Within DFT (r2SCAN), a SnSi2(100) slab (No. 74) (slab thickness 8.1 Å, H-passivated) is found to have an ionisation energy of 4.6 eV.
Within rev-vdW-DF2, a 2D sheet of ordered Hf0.5Zr0.25Ti0.25NBr (No. 42) (2-layer stack) (remark: doubtful) is found to have an ionisation energy of 6.7 eV.
Within DFT (PBEsol), the (111) facet of cubic diamond (carbon) (slab thickness 4.1 Å, H-passivated) is found to have an ionisation energy of 4.1 eV.
Within DFT (PBEsol), a ScInAlN3(11-20) slab (No. 156) (7.8 Å slab) is found to have an ionisation energy of 4.1 eV.
Within PBE0@PBE, the (110) surface of rock-salt RbBr (Fm-3m) (12.4 Å film) is found to have an ionisation energy of 6.7 eV.
Within HSE06@PBE, a Ga2AlNP2(100) slab (No. 44) (3.6 Å slab) is found to have an ionisation energy of 5.7 eV.
As measured, SiO2 (amorphous) has an ionisation energy of 9.4 eV. Within DFT (LDA), the (110) surface of stishovite (SiO2) (P42/mnm) (5.9 Å film) is found to have an ionisation energy of 8.4 eV.
A sheet of InGaTe2 (P63mc) (1 layer) was studied in HSE06@PBE (remark: doubtful), where its ionisation energy equals 5.7 eV.
a lanthanum silver oxysulfide(100) slab (No. 129) (16.4 Å slab) was studied in DFT (PBEsol), where its ionisation energy equals 3.9 eV.
Within HSEsol, the (11-20) surface of HgZnSSe (P3m1) (6.0 Å film) is found to have an ionisation energy of 6.4 eV.
Within DFT (PBEsol), a tetragonal tungstia(100) slab (No. 130) (10.5 Å slab) is found to have an ionisation energy of 8.6 eV.
A sheet of Sc2Ge2S5 was studied in rev-vdW-DF2, where its ionisation energy equals 6.5 eV.